{"compound": "AgFeS2", "space_group": "I-42d", "method": "r2SCAN meta-GGA", "effective mass of electrons [m_0]": 1.43}
{"compound": "rhombohedral ScGa3O6 (scandium gallium oxide)", "space_group": "R3", "method": "r2SCAN meta-GGA", "effective mass of electrons [m_0]": 0.35}
{"compound": "triclinic Cd3SnSe5 (cadmium tin selenide)", "space_group": "P1", "method": "r2SCAN+rVV10", "effective mass of electrons [m_0]": 0.14}
{"compound": "tetragonal YAgTe2 (yttrium silver telluride)", "space_group": "P-421m", "method": "r2SCAN meta-GGA", "effective mass of electrons [m_0]": 0.56}
{"compound": "tetragonal PbGaI5 (lead gallium iodide)", "space_group": "I-4", "method": "r2SCAN+rVV10", "effective mass of electrons [m_0]": 1.57}
{"compound": "monoclinic SnGeI4", "space_group": "P21/m", "method": "r2SCAN meta-GGA", "effective mass of electrons [m_0]": 0.27}
{"compound": "In3AlO6", "space_group": "R3", "method": "r2SCAN meta-GGA", "effective mass of electrons [m_0]": 0.25}
{"compound": "rock-salt SrTe", "space_group": "Fm-3m", "method": "r2SCAN meta-GGA", "effective mass of electrons [m_0]": 0.37}